Simulation summary

Q: What does DFT-HSE06 give for the point defect Gd_Si in GeSi₃ (P4̄m2, tetragonal) (ordered alloy, Wyckoff position 2g with 2 Si and 2 Ge neighbors at an average distance of 2.38 Å) (remark: a charge may not be stable; this method missed its lab check on levels)?
A: The zero phonon line (electron capture at charge 0) is 0.48 eV.

Q: What does one-shot HSE06 on r2SCAN+rVV10 orbitals and geometries give for a free-standing (011) film of 8 cation layers cut from polar orthorhombic (Pca21) HfO2 (polar axis c, with 1 × (O replaced by NH) on each face per 37 Å² cell) (remark: not checked against measurements; includes the effect of the field from its faces' net charge; it may have no barrier to the lower form; only metastable)?
A: The excess energy per surface area (mean of both faces, relative to the crystal and free NH3 and H2O at 0 K) is 2.152 J/m² and the energy relative to the bulk monoclinic (P21/c) phase and free NH3 and H2O at 0 K is 695.4 meV per cation.

Q: What does rev-vdW-DF2//r2SCAN+rVV10 give for the reaction AlEt3 → AlEt2* + Et* (AlEt3 = triethylaluminium) at a full inhibitor layer of aniline (bound by aniline → C6H6N* + ½ H2; 2.0 per nm²), less one molecule per cell, on clean W(110) surface (1.48 nm² surface unit cell) (remark: not checked against measurements)?
A: The reaction energy (from the separated reactants to the adsorbed products) is -2.74 eV.

Task: estimate the optB88-vdW//rev-vdW-DF2 result for AlClI(a) → AlCl(a) + I(a) on IrAl(110)-Al/Ir (remark: this method puts whole depositions too far uphill).
Answer: reaction energy (each species adsorbed separately) -0.43 eV

Task: estimate the DFT-r2SCAN result for polar orthorhombic (Pca21) ZrO2 with Gd on 12.5% of the cation sites and Nb on 12.5% of the cation sites (stress-free, one quasi-random Zr24Gd4Nb4O64 cell).
Answer: mean static permittivity (at fixed strain) 31.2, static permittivity along the long axis a (at fixed strain) 23.3, static permittivity along b (at fixed strain) 32.6 and static permittivity along the polar axis c (at fixed strain) 37.5

Task: estimate the B3LYP-D4/C-PCM with no outer waters result for aqueous [NbO(C2O4)(OH)(H2O)2] (distorted octahedral, singlet, ligand bound by 2 carboxyl O; ligand, in any protonation state: oxalate).
Answer: shortest bond length from Nb to the ligand's carboxyl O 2.055 Å, longest bond length from Nb to the ligand's carboxyl O 2.120 Å, bond length from Nb to oxo 1.718 Å, bond length from Nb to hydroxide 1.918 Å, shortest bond length from Nb to water 2.162 Å and longest bond length from Nb to water 2.356 Å

Task: estimate the LAK result for O on N's site in a stack of monoclinic HfO2(001) between TiN(111) electrodes (3.5 Å inside the electrode from interface 1, at a site bonded to 6 Ti, 6.3×10¹³ per cm²) (remark: one site in one model; only its sign was checked against measurements).
Answer: shift of the electron barrier (positive if the effective work function rises) -0.01 eV

Task: estimate the r2SCAN+rVV10 result for the band of the antisymmetric N-H stretch of weakly hydrogen-bonded NH2 bonded to Si (one mode per cell) at the reacting site after the step N-H* + HfCp(NMe2)3 → N-Hf(C5H5)(NMe2)2* + HNMe2 on β-Si3N4(0001) with 6.0 NH2 and 6.0 NH per nm² (1.5 nm² cell) (remark: such values missed their lab check in r2SCAN+rVV10; the product may have lower forms; rough for a hydrogen-bonded group).
Answer: anharmonic wavenumber (Morse estimate) 3439 cm-1

Q: What does DFT-PBEsol give for wurtzite-structure GaN containing 16.7 at.% calcium and 16.7 at.% titanium relative to total cations ((0001)-oriented film at 0% biaxial strain, single Ga₃₂Ca₈Ti₈N₄₈ special quasirandom structure, monodomain) (remark: not checked against measurements)?
A: The piezoelectric constant e33 is 1.15 C/m², the piezoelectric constant e31 is -0.47 C/m², the piezoelectric constant e15 is -0.27 C/m² and the piezoelectric constant e31,f of a clamped film is -1.00 C/m².

Q: What does ωB97M-V//ωB97X-D3(BJ) give for the ionizing electron–CoH(CO) collision in the gas phase that yields the CoH cation, a neutral CO fragment and 2 free electrons (remark: not checked against measurements)?
A: The thermochemical threshold energy at 0 K is 9.30 eV.

Q: What does ωB97M-V/C-PCM//B3LYP-D4 give for Hf–N bond scission by HCl(aq) in the Hf(OH)₃-NHHf(OH)₃ cluster model of an oxidized Hf nitride surface (via initial addition of the incoming ligand to the metal, 1 M etchant as a preformed complex, 3 added explicit waters) (remark: this method missed its lab check; the change with temperature is unreliable; the metal has fewer neighbors than in many solids, so may react far more easily than its film; the metal may hold too few waters; ωB97M-V's barriers on metals are below measured ones; forms with a further bridge, which can be much lower, were left out)?
A: The log10 of the Eyring rate per bond in s⁻¹ (80 °C, 1 mol/L of preassociated etchant) is 1.4.

Task: estimate the RPBE result for the Σ83 (119)[1-10] symmetric tilt grain boundary in fluorite CoSi2 (remark: not checked against measurements; may include another fault beside the boundary; a lower structure may exist; may not be converged).
Answer: work of separation 3.04 J/m²